DFT results

Ir8HfSc [Amm2, No. 38] by r²SCAN => formation energy -0.59 eV/atom
TlCuFeSe2 [I-4m2] by r²SCAN => formation energy -0.35 eV/atom
sodium ferrite [Ima2, No. 46] by BEEF-vdW => formation energy -1.49 eV/atom [measured: Na2Fe2O4 (phase not stated): formation enthalpy -1330.5 kJ/mol (298 K)]
Co2Li2O5 [P-1, No. 2] by r2SCAN+U => formation energy -1.37 eV/atom
GST225 [P3m1, No. 156] by r²SCAN => formation energy -0.07 eV/atom [measured: Ge2Sb2Te5 (layered tetradymite-like, P-3m1): formation enthalpy -96.16 kJ/mol (298 K, silver-saturated, extrapolated from 455-505 K, EMF of galvanic cells)]
TiCrO4 [I41md, No. 109] by r2SCAN+U => formation energy -2.64 eV/atom
VTaC [P3m1, No. 156] by r²SCAN => formation energy -0.58 eV/atom
BiYLa [I4/mmm, No. 139] by r²SCAN => formation energy -0.85 eV/atom
NbHfLuO6 [Pc, No. 7] by GGA-PBE => formation energy -3.19 eV/atom
Ac2FeAlO6 [P4/mbm] by r2SCAN+U => formation energy -3.26 eV/atom
YCoGa3Ge [I4mm] by r²SCAN => formation energy -0.48 eV/atom
RhNa5Sb2 [Ibam, No. 72] by r²SCAN => formation energy -0.34 eV/atom